{"formula": "Rh₂SbTe₆", "sg": "Pm", "xc": "r²SCAN+rVV10", "volume [Å^3/atom]": 27}
{"formula": "YMn₂GaZr₂N₆", "sg": "Cm", "case": "(0 1 0) slab", "xc": "r²SCAN", "surface energy [J m-2]": 1.8}
{"formula": "CuZnGaS₃ (copper zinc gallium sulfide)", "sg": "C222₁", "xc": "HSE", "computed bandgap energy [eV]": 2.4}
{"formula": "Cu₃In₂O₆ (copper indium oxide)", "sg": "C2/m", "xc": "HSE", "computed bandgap energy [eV]": 2.7}
{"formula": "InTaF₈ (indium tantalum fluoride)", "sg": "P1̄", "xc": "r²SCAN+rVV10", "computed lowest direct bandgap [eV]": 4.86}
{"formula": "PtWCl6", "sg": "P-1", "xc": "r²SCAN+rVV10", "formation energy [eV/atom]": -0.9}
{"formula": "XeBr2", "sg": "Pmma", "xc": "r²SCAN+rVV10", "volume [Å^3/atom]": 43}
{"formula": "thio-LISICON Li₄GeS₄", "xc": "r²SCANh", "formation energy [eV/atom]": -1.2}